GGA-PBEsol predicts that a (001) slab of RbCu2I3 (space group Pnma) (16.6 Å thick film) has an electron affinity of 3.03 eV. HSE06 hybrid DFT gives a (110) slab of Ca5Mg (space group P4/mmm) (11.1 Å thick film) (remark: doubtful: it includes the strain energy of another functional's geometry) a surface energy of 0.49 J m⁻².